| Formula | Case | Functional | Remark | net Ru GPC at 200 °C [atoms/nm²] |
|---|---|---|---|---|
| thermally driven ALD of Ru on Ru(0001) with ruthenium 2,4-pentanedionate, Ru(C5H7O2)3, followed by N₂O | doses: 10 Pa for 2 s then 100 Pa for 10 s, with 5 s purges, acac: acetylacetonate | a mean-field microkinetic model on rev-vdW-DF2 (worse than guessing on published processes) | this model missed its lab check; the model has no sink for the precursor's carbon, so any that stays limits growth; self-limited growth, with solid C favoured | 0.24 |